DFT results

Within DFT (r2SCAN), an unsupported 0.18-nm-thick nanosheet with (111) faces, made of molybdenum (Mo) in #229 (2 ML thick) (remark: magnetic here, unlike the bulk, perhaps spuriously) is found to have a smeared DOS at E_F (Fermi level inside the gap) of 0.000 states/(eV atom).